Computed values

Y6CS5 (C2/m) / r2SCAN / luminous transmittance of a 10 nm thick film: 82 % / spectral extent of optical hyperbolicity: 0.00 eV / mean ε2 over 800–2500 nm (interband only, no Drude term): 13
CaMo$_6$Te$_6$ (P-6) / r²SCAN+rVV10 / luminous transmittance of a 10 nm thick film: 28 % / spectral extent of optical hyperbolicity: 0.28 eV / mean ε2 over 800–2500 nm (interband only, no Drude term): 3.9